Formula	Symmetry	Functional	Result
LiMn6Sn6	P6/mmm	r2SCAN	net magnetization 0.00 μ_B/atom
BaTmFe₄O₇	C2	r2SCAN+U	formation energy per atom -2.25 eV per atom